compound & system & method & remark & result \\
\hline
wet-etch step in which HF in water breaks the Al-N bond of the AlN cluster model Al(OH)$_{2}$(H$_{2}$O)-NH$_{2}$ & explicit solvation by 3 further H2O, 1 mol dm⁻³ etchant, mechanism in which the metal first coordinates the new ligand & ωB97M-V/C-PCM//B3LYP-D4 & this method missed its lab check; the change with temperature is unreliable; the metal has fewer neighbors than in many solids, so may react far more easily than its film; the metal may hold too few waters; ωB97M-V's barriers on metals are below measured ones & log10 of the Eyring rate per bond in s⁻¹ (80 °C, 1 mol/L of etchant) 8.3 \\
HF$_{2}$⁻-induced splitting of Si(OH)$_{2}$F-OSi(OH)$_{3}$ (SiO$_{2}$ model cluster) at its Si–O bond under aqueous conditions & associative pathway, 4 additional explicit waters, etchant concentration 1 mol/L & r2SCAN-D4/SMD//B3LYP-D4 & this method missed its lab check; the change with temperature is unreliable; the vibrations don't confirm a saddle & log10 of the Eyring rate per bond in s⁻¹ (80 °C, 1 mol/L of etchant) 6.6 \\
Si-O bond breaking by F⁻(aq) in SiO$_{2}$ modeled as a SiF$_{3}$-OSiH$_{3}$ cluster & associative pathway, 3 additional explicit waters, etchant concentration 1 mol/L & DLPNO-CCSD(T)/CBS//B3LYP-D4 plus ωB97M-V/SMD solvation & this method missed its lab check; the change with temperature is unreliable & log10 of the Eyring rate per bond in s⁻¹ (80 °C, 1 mol/L of etchant) 4.1 \\
wet-etch step in which HF in water breaks the Y-O bond of the Y$_{2}$O$_{3}$ cluster model Y(OH)F(H$_{2}$O)-OY(OH)$_{2}$(H$_{2}$O) & explicit solvation by 3 further H2O, 1 mol dm⁻³ etchant, mechanism in which the metal first coordinates the new ligand & LC-ωPBE-D3(BJ)/SMD//B3LYP-D4 & this method missed its lab check; the change with temperature is unreliable; the metal has fewer neighbors than in many solids, so may react far more easily than its film; the metal may hold too few waters; ωB97M-V's barriers on metals are below measured ones; forms with a further bridge, which can be much lower, were left out & log10 of the Eyring rate per bond in s⁻¹ (80 °C, 1 mol/L of etchant) 8.4 \\
the aqueous cleavage of the Si-O bond of Si(OSiH3)2(O⁻)-OSiH3 (a cluster model of SiO2 in an alkali) by water (helped by H3PO4) & 3 further explicit waters, etchant at 1 mol/L, associative path & ωB97M-V/C-PCM//B3LYP-D4 & this method missed its lab check; the change with temperature is unreliable & log10 of the Eyring rate per bond in s⁻¹ (80 °C, 1 mol/L of etchant) 4.8; log10 of the Eyring rate per bond in s⁻¹ (160 °C, 1 mol/L of etchant) 6.0 \\
the aqueous cleavage of the Al-P bond of AlCl2(H2O)-PH2 (a cluster model of AlP) by OH⁻ & 3 further explicit waters, etchant at 1 mol/L, hydrolysis & DLPNO-CCSD(T)/CBS//B3LYP-D4 plus ωB97M-V/SMD solvation & this method missed its lab check; the change with temperature is unreliable; a lower path may exist; the metal has fewer neighbors than in many solids, so may react far more easily than its film; the metal may hold too few waters; ωB97M-V's barriers on metals are below measured ones & log10 of the Eyring rate per bond in s⁻¹ (80 °C, 1 mol/L of etchant) 5.1 \\
aqueous reaction of H$_{3}$PO$_{4}$ with Ti(OH)$_{3}$-NHTi(OH)$_{3}$ (a model cluster for the oxidised surface of titanium nitride) that breaks the Ti–N bond & explicit solvation by 3 further H2O, 1 mol dm⁻³ etchant, mechanism in which the metal first coordinates the new ligand & ωB97M-V/C-PCM//B3LYP-D4 & this method missed its lab check; the change with temperature is unreliable; rough, as its top isn't a saddle; the metal has fewer neighbors than in many solids, so may react far more easily than its film; the metal may hold too few waters; ωB97M-V's barriers on metals are below measured ones; forms with a further bridge, which can be much lower, were left out & log10 of the Eyring rate per bond in s⁻¹ (80 °C, 1 mol/L of etchant) 4.5; log10 of the Eyring rate per bond in s⁻¹ (160 °C, 1 mol/L of etchant) 6.1 \\
Si–Ge bond cleavage in Si(GeH$_{3}$)$_{3}$-GeH$_{3}$ (a cluster model of SiGe) by aqueous F⁻ in the presence of NH$_{4}$⁺ & 3 extra explicit H2O, [preassociated etchant] = 1 M, associative mechanism & ωB97M-V/C-PCM//B3LYP-D4 & this method missed its lab check; the change with temperature is unreliable; ωB97M-V's barriers for Ge and SiGe are far above those from measured etch rates & log10 of the Eyring rate per bond in s⁻¹ (80 °C, 1 mol/L of preassociated etchant) -5.8 \\
aqueous-phase reaction of NH$_{2}$O⁻ with SiHF$_{2}$-SiH$_{3}$ (Si cluster model) that breaks the Si-Si bond & associative pathway, 3 additional explicit waters, etchant concentration 1 mol/L & ωB97M-V/C-PCM//B3LYP-D4 & this method missed its lab check; the change with temperature is unreliable & log10 of the Eyring rate per bond in s⁻¹ (80 °C, 1 mol/L of etchant) 6.2 \\
Ge–O bond cleavage in GeF$_{3}$-OSiH$_{3}$ (a cluster model of SiGe oxide) by HF in aqueous solution & associative pathway, 3 additional explicit waters, etchant concentration 1 mol/L & PBE0-D3(BJ)/SMD//B3LYP-D4 & this method missed its lab check; the change with temperature is unreliable & log10 of the Eyring rate per bond in s⁻¹ (80 °C, 1 mol/L of etchant) 6.7 \\
aqueous cleavage of the Si-O bond of SiH(SiH3)2-OH (a cluster model of silicon) by F⁻ & associative pathway, 3 additional explicit waters, etchant concentration 1 mol/L & LC-ωPBE-D3(BJ)/SMD//B3LYP-D4 & this method missed its lab check; rough, as its top isn't a saddle & log10 of the Eyring rate per bond in s⁻¹ (25 °C, 1 mol/L of etchant) -3.8 \\
aqueous cleavage of the Si-O bond of Si(OH)2F-OH by F⁻ with NH4⁺ & 3 extra explicit H2O, [preassociated etchant] = 1 M, associative mechanism & LC-ωPBE-D3(BJ)/SMD//B3LYP-D4 & this method missed its lab check; the change with temperature is unreliable & log10 of the Eyring rate per bond in s⁻¹ (80 °C, 1 mol/L of preassociated etchant) 3.0 \\